DFT-r2SCAN gives CaMgSi2O6 [P1] a heat of formation of -3.14 eV/atom. Experimentally, CaMgSi2O6 (diopside, C2/c) has a formation enthalpy of -3206.2 kJ/mol (298 K). DFT-r2SCAN predicts that RaCeN2 [P4/nmm] has a heat of formation of -1.17 eV/atom. DFT-r2SCAN predicts that Fe2SmB2 [Fddd] has a heat of formation of -0.23 eV/atom. DFT-r2SCAN predicts that SiS2 [C2] has a heat of formation of -0.72 eV/atom. Experiment gives SiS2 (Ibam) a formation enthalpy of -250.6 kJ/mol (298 K). DFT-PBEsol predicts that aluminium arsenate [Pnma] has a heat of formation of -2.01 eV/atom. When AlAsO4 (P3121) is measured, the formation enthalpy is -1431.1 kJ/mol, or -2.4721 eV/atom (298.15 K). DFT-r2SCAN gives CuPd3NiBa5 [Cmc2_1] a heat of formation of -0.33 eV/atom. DFT-r2SCAN predicts that PtSr2Li [Fm-3m] has a heat of formation of -0.41 eV/atom. DFT-r2SCAN predicts that strontium aluminum niobate [Fm-3m] has a heat of formation of -3.29 eV/atom. r2SCAN+rVV10 predicts that CuKrI [P4/nmm] has a heat of formation of -0.15 eV/atom. DFT-PBE predicts that Cs3NO4 [Pmmn] has a heat of formation of -0.93 eV/atom. r2SCAN+rVV10 predicts that AgPo2I [P2_1/c] has a heat of formation of -0.12 eV/atom. DFT-r2SCAN predicts that Mg3Dy [Fm-3m] has a heat of formation of -0.10 eV/atom. DFT-r2SCAN gives Ru2Y [P6_3/mmc] a heat of formation of -0.31 eV/atom. r2SCAN+rVV10 predicts that K3OI [Pm-3m] has a heat of formation of -1.44 eV/atom. DFT-r2SCAN gives Pd4HgTb8Ba3O20 [I4/m] a heat of formation of -2.80 eV/atom. DFT-r2SCAN gives Au2Zr6O [P2_1/c] a heat of formation of -0.94 eV/atom. DFT-HSE06 predicts that PaEu2O4Cl [P4/mmm] has a heat of formation of -3.28 eV/atom. DFT-r2SCAN predicts that Y2Co2Ga [Immm] (no spin) has a heat of formation of -0.26 eV/atom. DFT-r2SCAN gives PtCs2As2 [Cmcm] a heat of formation of -0.65 eV/atom. DFT-PBE predicts that TiAsS [Immm] has a heat of formation of -0.96 eV/atom. DFT-r2SCAN predicts that potassium bismuthate [Pn-3] has a heat of formation of -1.28 eV/atom. DFT-r2SCAN gives CdAgSb2O7 [R3m] a heat of formation of -1.29 eV/atom. DFT-r2SCAN predicts that CaSrSi [Pnma] has a heat of formation of -0.55 eV/atom. r2SCAN+rVV10 gives beta-silver cadmium iodide [I-4] a heat of formation of -0.44 eV/atom. DFT-r2SCAN predicts that BaNb2O11P2 [Cm] has a heat of formation of -2.85 eV/atom. DFT-r2SCAN gives β-BiB3O6 [P21/c] (no spin) a heat of formation of -2.19 eV/atom. DFT-r2SCAN gives YTiSi [P4/nmm] a heat of formation of -0.74 eV/atom. DFT-PBE predicts that Au3Ca2Ba [Cmcm] has a heat of formation of -0.75 eV/atom. DFT-r2SCAN predicts that Cu4Sc3Si4 [Immm] has a heat of formation of -0.65 eV/atom. DFT-r2SCAN predicts that BaMg2Al2N4 [Cm] has a heat of formation of -1.20 eV/atom. DFT-r2SCAN gives GdCu2 [Imma] a heat of formation of -0.20 eV/atom. r2SCAN+rVV10 gives AlInCaTe4 [P4/nbm] a heat of formation of -0.88 eV/atom.